At the TM level, ordered Sc0.25In0.25Al0.5N [C2/m] (remark: doubtful) shows a hole effective mass (harmonic mean over directions) of 0.536 m_0.
At the r2SCAN+D3(BJ) level, Bi2ZnF8 [C2/m] shows an average volume per atom of 14.3 Å³/atom.